DFT results

We ran r2SCAN+DMFT at 600 K, paramagnetic, with an assumed rate for phonons on Ag2 Ir1 O4 in C2/m, #12 (remark: with mostly assumed scattering) and found that its electrical resistivity at 600 K from dynamical mean-field theory is 177 micro-ohm cm and its thermopower at 600 K from DMFT is -1.8 uV/K.